Within optB88-vdW, a (11-20) slab of Ga2NP [R3m] (slab thickness = 3.5 Å) is found to have a CBM depth below vacuum of 3.55 eV.